Simulation summary

| formula | case | method | remark | result |
|---|---|---|---|---|
| wurtzite ZnO with Na on 16.7% of the cation sites and Y on 16.7% of the cation sites | stress-free, one quasi-random Zn32Na8Y8O48 cell, single domain | PBEsol | the same calculation in r2SCAN+rVV10 missed its lab check; uncertain, as one strain is very soft; functionals disagree widely | piezoelectric constant d33 32.0 pm/V |
| polar orthorhombic (Pca21) ZrO<sub>2</sub> with Ge on 6.25% of the cation sites and Sn on 6.25% of the cation sites | zero external stress, one Zr<sub>28</sub>Ge<sub>2</sub>Sn<sub>2</sub>O<sub>64</sub> SQS supercell, one domain, index 1 for the long axis and 3 for the polar axis, pointing along P relative to fluorite | PBEsol | not checked against measurements; uncertain, as one strain is very soft | piezoelectric constant d33 -3.5 pm/V; piezoelectric constant d31 -10.9 pm/V; piezoelectric constant d32 -3.1 pm/V; piezoelectric constant d15 -10.5 pm/V; piezoelectric constant d24 11.8 pm/V |